DFT results

CH3CH2C(O)CHCHCHC* → CH3CH2C(O)CHCCHC* + H* on Ru(0001) by harmonic transition-state theory on optB88-vdW//rev-vdW-DF2 (remark: the same calculation in rev-vdW-DF2 missed its lab check on barriers) => decadic logarithm of the forward rate coefficient in s⁻¹ at 200 °C 10.3, decadic logarithm of the forward rate coefficient in s⁻¹ at 300 °C 10.8, decadic logarithm of the forward rate coefficient in s⁻¹ at 400 °C 11.2, log10(k<sub>rev</sub>/s⁻¹) at 300 °C, per site at unit coverages 8.1
HfO<sub>2</sub> (space group Pca2<sub>1</sub>, no. 29), (V<sub>Hf</sub>–H<sub>i</sub>) defect complex, in its lowest form at each charge by HSE06 (remark: not checked against measurements) => relaxation volume for q = -1, E<sub>F</sub> at the VBM 4.8 Å³, relaxation volume for q = -1, E<sub>F</sub> at the CBM 3.4 Å³, linear strain dependence of the formation energy under in-plane biaxial tension on (001), defect charge -1, Fermi level pinned at the valence band edge -5 meV/%, strain derivative of the defect formation energy under uniaxial tension along [100], charge state -1, Fermi level at the VBM 63 meV/%